Computed values

We ran r²SCAN on monoclinic ZnBe$_2$PbSe$_4$ (Pm) and found that its density ρ is 5.605 g/cc, its average nearest-neighbour interatomic distance is 2.354 angstrom, its a-axis lattice constant is 6.821 angstrom, its lattice constant b is 3.849 angstrom, its unit cell dimension c is 6.901 angstrom and its conventional unit cell angle β is 97.36 degrees.

When tetragonal PbSbNO$_2$ (P4/mmm) is calculated with r²SCAN, the density ρ is 9.370 g/cc, the average nearest-neighbour interatomic distance is 2.193 angstrom, the a-axis lattice constant is 4.048 angstrom, the unit cell dimension c is 4.054 angstrom and the mean distance between the antimony site and the 6 closest atoms is 2.025 angstrom.

We ran PBEsol on triclinic PdCo$_3$Fe (P1) (ordered variant in P1) and found that its density ρ is 9.760 g/cc, its average nearest-neighbour interatomic distance is 2.445 angstrom, its a-axis lattice constant is 5.695 angstrom, its lattice constant b is 6.675 angstrom and its unit cell dimension c is 6.721 angstrom.

We ran PBEsol on rhombohedral VCr$_2$CdO$_6$ (R3) and found that its density ρ is 5.891 g/cc, its average nearest-neighbour interatomic distance is 1.950 angstrom, its a-axis lattice constant is 5.096 angstrom, its unit cell dimension c is 13.66 angstrom and its mean distance between the vanadium site and the 6 closest atoms is 1.949 angstrom.

We ran HSE06+D3 on rhombohedral SnI$_3$ (R$\bar{3}$) and found that its density ρ is 3.952 g/cc, its average nearest-neighbour interatomic distance is 2.681 angstrom, its a-axis lattice constant is 7.625 angstrom, its unit cell dimension c is 25.01 angstrom and its mean distance between the tin site and the 4 closest atoms is 2.718 angstrom.

We ran r²SCAN on rhombohedral SbSnPS$_6$ (R3) and found that its density ρ is 3.923 g/cc, its average nearest-neighbour interatomic distance is 2.340 angstrom, its a-axis lattice constant is 6.286 angstrom, its unit cell dimension c is 17.21 angstrom and its mean distance between the antimony site and the 6 closest atoms is 2.742 angstrom.

When C8H18N2Te4 (C2/m) (at 0.5 GPa) is calculated with r²SCAN+D3(BJ), the density ρ is 2.745 g/cc, the average nearest-neighbour interatomic distance is 1.228 angstrom, the shortest center-to-vertex distance in the C coordination polyhedron is 1.088 angstrom, the longest C–neighbour distance in the first coordination sphere is 1.494 angstrom and the volume change is -10.70 %.

When rhombohedral SnSc$_2$ZnO$_6$ (R3) is calculated with PBEsol, the density ρ is 5.308 g/cc, the average nearest-neighbour interatomic distance is 2.039 angstrom, the a-axis lattice constant is 5.305 angstrom, the unit cell dimension c is 14.25 angstrom and the mean distance between the zinc site and the 6 closest atoms is 2.172 angstrom.

When tetragonal PbBa$_2$Se$_4$ (I4/mmm) is calculated with r²SCAN, the density ρ is 5.553 g/cc, the average nearest-neighbour interatomic distance is 2.858 angstrom, the a-axis lattice constant is 5.399 angstrom, the unit cell dimension c is 16.37 angstrom and the mean distance between the lead site and the 6 closest atoms is 2.727 angstrom.

We ran r²SCAN on MgZnSSe (P2/m) and found that its density ρ is 4.560 g/cc, its average nearest-neighbour interatomic distance is 2.608 angstrom, its a-axis lattice constant is 6.454 angstrom, its lattice constant b is 3.721 angstrom, its unit cell dimension c is 6.459 angstrom and its conventional unit cell angle β is 109.6 degrees.

We ran r²SCAN on orthorhombic NiCoNb (Cmcm) and found that its density ρ is 9.102 g/cc, its average nearest-neighbour interatomic distance is 2.447 angstrom, its a-axis lattice constant is 3.868 angstrom, its lattice constant b is 8.293 angstrom, its unit cell dimension c is 4.790 angstrom and its mean distance between the niobium site and the 15 closest atoms is 2.809 angstrom.

When orthorhombic PtIr$_7$ (Fmm2) is calculated with PBEsol, the density ρ is 22.42 g/cc, the average nearest-neighbour interatomic distance is 2.703 angstrom, the a-axis lattice constant is 5.443 angstrom, the lattice constant b is 8.894 angstrom, the unit cell dimension c is 9.429 angstrom and the mean distance between the iridium site and the 12 closest atoms is 2.721 angstrom.